Calculated properties

Calculations on the (010) surface of orthorhombic BSe in Cmc2₁, No. 36 with r2SCAN+D4 yield a surface energy per unit area of 0.55 J/m2.
With DFT (r2SCAN), we obtain for the (110) surface of orthorhombic Cu₂SiS₃ in Cmc2₁, No. 36 a surface energy per unit area of 0.28 J/m2.
With DFT (r2SCAN), we obtain for the (0001) surface of Nb2PSe2 in R-3m a surface energy per unit area of 0.04 J/m2.
With r2SCAN+rVV10, we obtain for the (101̄1) surface of rhombohedral Ag₃AlSb₂S₆ in R3̄, No. 148 (remark: may be polar) a surface energy per unit area of 0.68 J/m2.
Calculations on the (201) surface of orthorhombic Tl₂ZnCl₄ in Pnma, No. 62 with r2SCAN+rVV10 yield a surface energy per unit area of 0.28 J/m2.
Calculations on the (100) surface of monoclinic Tl₂GeO₃ in C2/c, No. 15 with DFT (r2SCAN) yield a surface energy per unit area of 0.22 J/m2.
Calculations on the (110) surface of orthorhombic BaPd₂Sn in Pnma, No. 62 with DFT (r2SCAN) yield a surface energy per unit area of 0.79 J/m2.
With r2SCAN+rVV10, we obtain for the (100) surface of cubic PrNiSb in F4̄3m, No. 216 (spin polarisation off) (remark: may be polar) a surface energy per unit area of 1.28 J/m2.